Computed values

compound, space group, case, functional, result
GeSiBr, #164, "temperature: 300, bands: hse06, carriers: electrons, doping: 19", "AMSET (r²SCAN's bands fitted to HSE06's, with spin-orbit coupling)", "thermoelectric power from AMSET for 10¹⁹ electrons/cm³ at 300 K -125 uV/K; (S²σ)_max (n-type, T = 300 K, AMSET) 12.5 μW/(cm K²); (S²σ)_max along the best-performing axis (n-type, T = 300 K, AMSET) 18.6 μW/(cm K²); n-type power factor anisotropy at 300 K (AMSET, best-axis peak over worst-axis value at the same doping) 49.1; ZT at optimal n-type doping (T = 300 K, assumed κL) 0.33"
MgAs2Te4, #166, "temperature: 300, bands: hse06, carriers: electrons, doping: 19", "AMSET without the carriers' screening of phonons (r²SCAN's bands fitted to HSE06's, with spin-orbit coupling)", "thermoelectric power from AMSET for 10¹⁹ electrons/cm³ at 300 K -264 uV/K; (S²σ)_max (n-type, T = 300 K, AMSET) 62.1 μW/(cm K²); (S²σ)_max along the best-performing axis (n-type, T = 300 K, AMSET) 64.5 μW/(cm K²); n-type power factor anisotropy at 300 K (AMSET, best-axis peak over worst-axis value at the same doping) 1.1; ZT at optimal n-type doping (T = 300 K, assumed κL) 0.84"
In4Se2S, #58, "temperature: 300, bands: hse06, carriers: electrons, doping: 19", "AMSET without the carriers' screening of phonons (r²SCAN's bands fitted to HSE06's, with spin-orbit coupling)", "thermoelectric power from AMSET for 10¹⁹ electrons/cm³ at 300 K -136 uV/K; (S²σ)_max (n-type, T = 300 K, AMSET) 6.5 μW/(cm K²); (S²σ)_max along the best-performing axis (n-type, T = 300 K, AMSET) 10.0 μW/(cm K²); n-type power factor anisotropy at 300 K (AMSET, best-axis peak over worst-axis value at the same doping) 2.1; ZT at optimal n-type doping (T = 300 K, assumed κL) 0.15"
SnGeTe2, R3m, -, "AMSET without the carriers' screening of phonons (r²SCAN's bands fitted to HSE06's, with spin-orbit coupling)", thermoelectric power from AMSET for 10¹⁹ electrons/cm³ at 300 K -190 uV/K; Fröhlich scattering rate for electrons in the pristine material at 300 K 18.7 per ps; relative contribution of polar optical phonons to electron scattering in the pure crystal at 300 K 83 %; AMSET n-type conductivity at 300 K for n = 10¹⁹ cm⁻³ 483 S/cm
sulvanite-type copper vanadium telluride, -, "temperature: 300, bands: hse06, carriers: electrons, doping: 19", "AMSET without the carriers' screening of phonons (r²SCAN's bands fitted to HSE06's, with spin-orbit coupling)", "thermoelectric power from AMSET for 10¹⁹ electrons/cm³ at 300 K -429 uV/K; (S²σ)_max (n-type, T = 300 K, AMSET) 34.7 μW/(cm K²); (S²σ)_max along the best-performing axis (n-type, T = 300 K, AMSET) 34.7 μW/(cm K²); n-type power factor anisotropy at 300 K (AMSET, best-axis peak over worst-axis value at the same doping) 1.0; ZT at optimal n-type doping (T = 300 K, assumed κL) 0.71"
NaInSn3Ge2, #18, "temperature: 300, bands: hse06, carriers: electrons, doping: 19", "AMSET without the carriers' screening of phonons (r²SCAN's bands fitted to HSE06's, with spin-orbit coupling)", thermoelectric power from AMSET for 10¹⁹ electrons/cm³ at 300 K -167 uV/K
TlInSeS, #160, "temperature: 300, bands: hse06, carriers: electrons, doping: 19", "AMSET without the carriers' screening of phonons (r²SCAN's bands fitted to HSE06's, with spin-orbit coupling)", "thermoelectric power from AMSET for 10¹⁹ electrons/cm³ at 300 K -204 uV/K; (S²σ)_max (n-type, T = 300 K, AMSET) 7.6 μW/(cm K²); (S²σ)_max along the best-performing axis (n-type, T = 300 K, AMSET) 10.5 μW/(cm K²); n-type power factor anisotropy at 300 K (AMSET, best-axis peak over worst-axis value at the same doping) 1.7; ZT at optimal n-type doping (T = 300 K, assumed κL) 0.18"
ScSiSe3, R-3, "temperature: 300, bands: hse06, carriers: electrons, doping: 19", "AMSET without the carriers' screening of phonons (r²SCAN's bands fitted to HSE06's, with spin-orbit coupling)", "thermoelectric power from AMSET for 10¹⁹ electrons/cm³ at 300 K -397 uV/K; (S²σ)_max (n-type, T = 300 K, AMSET) 11.0 μW/(cm K²); (S²σ)_max along the best-performing axis (n-type, T = 300 K, AMSET) 16.4 μW/(cm K²); n-type power factor anisotropy at 300 K (AMSET, best-axis peak over worst-axis value at the same doping) 325.3; ZT at optimal n-type doping (T = 300 K, assumed κL) 0.29"